Calculated properties

Q: What does hybrid DFT (HSE06) give for NbW2Mo3 [Cmmm]?
A: The calculated band-gap energy is 0.00 eV.

Q: What does DFT (PBEsol) give for a (1 0 0) slab of Ga$_{3}$CuGd [I4mm, tetragonal] (4.1 Å thin film)?
A: The magnetic moment is 1.41 μB per atom.

Q: What does HSEsol give for a (11$\bar{2}$0) slab of AlAu$_{2}$Ca [R$\bar{3}$m, rhombohedral] (6.7 Å thin film) (remark: doubtful)?
A: The density of states N(E) averaged over approximately E$_{F}$ ± 0.2 eV is 0.329 states/eV per atom.

Q: What does DFT (PBEsol) give for CuMgKSe$_{2}$ [P2/c, monoclinic]?
A: The length of lattice vector a is 7.421 angstrom, the b is 5.534 angstrom, the c is 6.536 angstrom, the ρ$_{calc}$ is 3.712 g/cm^3, the average nearest-neighbour interatomic distance is 2.542 angstrom and the conventional-cell β is 108.3 degrees.

Q: What does PET-OMat-S (machine-learned potential) give for the $\mathrm{V_{Pt}}^{0}$ defect in PtIrMg$_{4}$Si$_{2}$ [P$\bar{6}$m2, hexagonal] (pure-element reservoirs, 32-atom supercell)?
A: The energy of formation is 4.30 eV.

Task: estimate the DFT (PBEsol) result for Ge substituting for B (next to 3 N) in B5N4As [Imm2] (1 in 25).
Answer: energy of substitution 5.15 eV

Task: estimate the HSE12 result for a (0 0 1) slab of ZnBaCl$_{4}$ [Pbcn, orthorhombic] (3.4 Å thin film).
Answer: calculated E$_{g}$ (direct) 6.268 eV

Q: What does DFT (PBEsol) give for a slab cut parallel to the (110) plane of PtGe$_{2}$ (approx. thickness 11 Å, Ir instead of the outermost Pt)?
A: The average nearest-neighbour interatomic distance is 2.512 angstrom, the thickness t measured between outermost atomic centres is 8.442 angstrom and the shortest interatomic distance between a substituted site and the remainder of the film is 2.426 angstrom.

Task: estimate the r2SCAN+D3(BJ)-ATM result for the $\mathrm{Ru_{Ti}}$ defect in perovskite TiYO$_{3}$ [Pnma, orthorhombic] (site fraction 1/8).
Answer: net μ$_{spin}$ per cell 6 μ_B and largest on-site spin moment 0.692 μ_B

Task: estimate the EV93 result for a (1 0 0) slab of Co$_{3}$Si [I4/mmm, tetragonal] (3.5 Å thin film).
Answer: magnetic moment 1.16 μB per atom

Q: What does DFT (r2SCAN) give for a (0 1 0) slab of GaMoO$_{3}$ [C2/c, monoclinic] (9.1 Å thin film) (remark: not the ground state; doubtful: the cell's symmetry or starting geometry may have kept it from a lower structure)?
A: The electron affinity is 4.41 eV.

Q: What does DFT (LDA) give for a 2D form of Pt$_{2}$Sn$_{3}$S$_{10}$ [C2/m, monoclinic] (1L nanosheet)?
A: The electron affinity is 4.93 eV.